DFT results

According to r²SCAN+rVV10, an In atom (in C2H6In; bonded to 2 C, and to 3 W of the surface) of the adsorbed product of the step InMe3 → InMe2* + Me* on W(110) with half a monolayer of O adsorbed at three-fold hollows in a (2×1) pattern (adsorbate coverage of 0.88 per nm²) (remark: the product may have lower forms) has a d$_{min}$(In–C) of 2.17 Å, a d$_{max}$(In–C) of 2.18 Å, a shortest In–W_surf bond distance of 2.95 Å, a maximum bond length r$_{max}$(In–W_surf) of 3.15 Å and a z coordinate relative to the highest non-hydrogen atom of the slab without adsorbate of 1.4 Å.